DFT results

r²SCAN+rVV10 gives K3AgTe4 in Immm a formation energy per atom of -0.72 eV atom⁻¹.
r²SCAN+U+rVV10 predicts that YAgMnCl6 in P-31c has a formation energy per atom of -1.83 eV atom⁻¹.
r2SCAN predicts that Mn2Pd3Zn in P2/m has a formation energy per atom of -0.55 eV atom⁻¹.
r²SCAN+rVV10 predicts that Pb2ZnCl6 in C2/c has a formation energy per atom of -1.40 eV atom⁻¹.
r²SCAN+U+rVV10 gives MgMnBr6 in P-31m a formation energy per atom of -0.98 eV atom⁻¹.
r²SCAN+rVV10 gives Sr5YSe6 in C2/m a formation energy per atom of -2.31 eV atom⁻¹.
r²SCAN+rVV10 predicts that RbK2Ag3Bi2 in R-3m has a formation energy per atom of -0.32 eV atom⁻¹.
r2SCAN gives EuGeRuO6 in P312 a formation energy per atom of -1.96 eV atom⁻¹.
r2SCAN predicts that Pd2Au3Sn2 in C2/m has a formation energy per atom of -0.18 eV atom⁻¹.
r2SCAN gives LaInSn6 in P4/mmm a formation energy per atom of -0.16 eV atom⁻¹.
r2SCAN gives Y3Cu8Zn3 in Immm a formation energy per atom of -0.24 eV atom⁻¹.
r2SCAN predicts that Y4ZrRh5 in P4/mmm has a formation energy per atom of -0.87 eV atom⁻¹.
r2SCAN predicts that Ba4Zn3Al in Pmm2 has a formation energy per atom of -0.20 eV atom⁻¹.
r2SCAN gives Ca2IrZn in Amm2 a formation energy per atom of -0.38 eV atom⁻¹.
r2SCAN predicts that Y12Ni6Sn in Im-3 has a formation energy per atom of -0.38 eV atom⁻¹.
r2SCAN predicts that SrPtSeO6 in P312 has a formation energy per atom of -1.35 eV atom⁻¹.
r²SCAN+rVV10 predicts that C6H8Cl2N2Pt in P2/c has a formation energy per atom of -0.23 eV atom⁻¹.
r2SCAN gives Ca6MgGa in I4/mmm a formation energy per atom of -0.14 eV atom⁻¹.
r2SCAN gives CuAu5Ga2 in Pbam a formation energy per atom of -0.07 eV atom⁻¹.
r2SCAN gives SrCa2Pd7Pt2 in R-3m a formation energy per atom of -0.58 eV atom⁻¹.
r2SCAN gives Ba2Zr2O5 in P4/mmm a formation energy per atom of -3.23 eV atom⁻¹.
r²SCAN+U predicts that ZnMnP2O7 in P-1 has a formation energy per atom of -2.36 eV atom⁻¹.
r²SCAN+rVV10 predicts that C18H10N4 in C2/c has a formation energy per atom of 0.17 eV atom⁻¹.
r²SCAN+U gives KCeIn2Br6 in R3 a formation energy per atom of -1.58 eV atom⁻¹.